crystal  space group  functional  remark  result
ordered Al0.75Ga0.25Sb  P-43m, No. 215  DFT-PBE  -  highest Gamma-point phonon wavenumber of the calculated cell 318.9 cm^-1; excess enthalpy over a mechanical mixture of F-43m GaSb and F-43m AlSb 2.535 meV per atom
Li2Sb2SeS3  Pm  PET-OMat-S (machine-learned potential)  -  highest Gamma-point phonon wavenumber of the calculated cell 342.2 cm^-1
rock salt LiCl  -  DFT-PBEsol  -  highest Gamma-point phonon wavenumber of the calculated cell 247.4 cm^-1
CsNaPdI2Br4  I-4m2, No. 119  PET-MAD-S 1.6 (machine-learned potential)  -  highest Gamma-point phonon wavenumber of the calculated cell 247.1 cm^-1
ordered Cs0.5K0.5Br  P4/mmm, No. 123  DFT-PBE  -  highest Gamma-point phonon wavenumber of the calculated cell 92.82 cm^-1
BaSr3Sn4O12  Pmm2  rigid-ion Morse (force field)  -  highest Gamma-point phonon wavenumber of the calculated cell 862.6 cm^-1; excess enthalpy over a mechanical mixture of Imma SrSnO3 and Imma BaSnO3 3.775 meV per atom
ZrGeSi4N8  Pm  PET-OMAD-S (machine-learned potential)  -  highest Gamma-point phonon wavenumber of the calculated cell 1052 cm^-1
ordered BaTe0.5S2.5  Cmm2, No. 35  DFT-PBE  -  highest Gamma-point phonon wavenumber of the calculated cell 411.3 cm^-1
ordered Al0.25In0.25Ga0.5As  P-42m, No. 111  PET-OMat-S+D3(BJ) (machine-learned potential)  -  highest Gamma-point phonon wavenumber of the calculated cell 348.9 cm^-1; excess enthalpy over a mechanical mixture of P-43m InGa3As4 and P-43m Al3InAs4 0.839 meV per atom
ZrGeSi4O12  C222, No. 21  DFT-PBEsol  -  highest Gamma-point phonon wavenumber of the calculated cell 1212 cm^-1
Mg4AgAu3  Im-3m, No. 229  PBE+D4  doubtful  highest Gamma-point phonon wavenumber of the calculated cell 289.7 cm^-1
ordered Si0.5Ge0.5  Cmc2_1, No. 36  DFT-r2SCAN  -  highest Gamma-point phonon wavenumber of the calculated cell 415.3 cm^-1; mixing enthalpy (reference states: Ge and Si, both in space group P63/mmc) 21.71 meV per atom
SiGeO4  C2221  DFT-PBEsol  -  highest Gamma-point phonon wavenumber of the calculated cell 1094 cm^-1; excess enthalpy over a mechanical mixture of P41212 SiO2 and P41212 GeO2 13.58 meV per atom
In12P6As3Bi2Sb  P1  GFN1-xTB (tight binding)  -  highest Gamma-point phonon wavenumber of the calculated cell 322.8 cm^-1; excess enthalpy over a mechanical mixture of Cm In4P2AsSb and Cm In4P2AsBi -1.482 meV per atom
CsRbMg2Cl6  P-6m2  DFT-PBE  -  highest Gamma-point phonon wavenumber of the calculated cell 364.4 cm^-1; excess enthalpy over a mechanical mixture of P63/mmc CsMgCl3 and P63/mmc RbMgCl3 1.470 meV per atom; directionally averaged hole effective mass (harmonic mean) 2.086 m_e; G_VRH 4.05 GPa; Hill Young's modulus EH 11.09 GPa
ordered Zn0.75Cd0.25Te  P-43m, No. 215  DFT-PBEsol  -  highest Gamma-point phonon wavenumber of the calculated cell 178.5 cm^-1; excess enthalpy over a mechanical mixture of F-43m CdTe and F-43m ZnTe 9.354 meV per atom